When SbAsS3 (Pnma) is calculated with r2SCAN+rVV10, the volume per atom is 23.3 Å^3/atom.
We ran perturbation theory (r2SCAN+U) on Ba2ZnMoO6 (Fm-3m) (temperature: 900, bands: hse06, carriers: electrons, doping: 19) and found that its electronic relative permittivity ε$_{el}$ provided to AMSET is 4.9.
We ran r²SCAN on Pt$_2$Si (P6$_3$/mmc, hexagonal) and found that its total magnetic moment per atom is 0.00 μ_B/atom.
When Pa$_2$SnN$_2$ (I4/mmm, tetragonal) is calculated with r²SCAN, the total magnetic moment per atom is 0.00 μ_B/atom.